First-principles data

| formula | symmetry | case | theory | net magnetic moment μ [μB per atom] |
|---|---|---|---|---|
| La<sub>2</sub>Mn<sub>2</sub>O<sub>3</sub>Se<sub>2</sub> | No. 139 | -3% strain applied along the [100] axis | DFT-PBEsol | 0.00 |
| RhCo<sub>2</sub>Ni | No. 156 | - | DFT-r2SCAN | 1.29 |